formula; space group; system; theory; result
C4Ge2Si5Sn; P3m1; -; GGA-PBE; "a-axis length 3.420 angstrom; c-axis lattice parameter 17.37 angstrom"
SnPb2SeTe2; P-3m1; (11-20) surface, 4.4 Å film; r²SCAN; "mean nearest-neighbor separation 2.887 angstrom; separation of the film's two opposite outermost atomic planes 2.075 angstrom; smallest interatomic separation 2.838 angstrom"